Calculated properties

crystal & space group & method & remark & result \\
\hline
rhombohedral Ge1 Li2 Ni1 & R-3m, #166 & DFT (r2SCAN) & - & volumetric mass density 4.84 g/cc; decomposition energy (negative if stable) -3 meV atom⁻¹; cohesive energy E_c 3.29 eV atom⁻¹; Fermi-level density of states 0.37 per eV per atom \\
trigonal Ga1 Se1 Si2 & P-3m1, #164 & r2SCAN+rVV10 & - & volumetric mass density 3.80 g/cc; decomposition energy (negative if stable) 4 meV atom⁻¹; cohesive energy E_c 4.18 eV atom⁻¹ \\
cubic Cd1 Ho2 S4 & Fd-3m, #227 & r2SCAN+rVV10 & 4f moments left out & magnetization M 0.0 μB per atom \\
orthorhombic Al2 W1 & Cmcm, #63 & DFT (PBE) & - & E_f -0.1 eV atom⁻¹ \\
monoclinic Dy2 K1 Ni1 O5 & C2/m, #12 & DFT (r2SCAN) & 4f moments left out & largest local moment 1.21 μ_B; saturation magnetisation μ_0M_s 0.07 T; absolute DOS spin polarization at E_F 43 %; FM stabilisation energy against the most favourable competing order 41 meV per magnetic atom \\
LiCoFeO4 & Cm & DFT (r2SCAN) & - & volumetric mass density 4.70 g/cc; decomposition energy (negative if stable) 50 meV atom⁻¹; cohesive energy E_c 4.77 eV atom⁻¹ \\
Rb2CO2(C2O4) & P2/m & DFT (r2SCAN) & - & computed energy gap 3.4 eV \\
Fe2O(CO3)2 & P-1 & DFT (PBE) & - & volumetric mass density 2.36 g/cc; decomposition energy (negative if stable) 47 meV atom⁻¹; cohesive energy E_c 5.58 eV atom⁻¹ \\